InGa3Al2As6 [Pmm2] by r2SCAN+D4+SOC (remark: doubtful: it includes the strain energy of another functional's geometry) → heat of formation -0.48 eV/atom
ordered Cd0.75Zn0.25O [Cmmm] by TPSS (remark: doubtful: it includes the strain energy of another functional's geometry) → heat of formation -1.10 eV/atom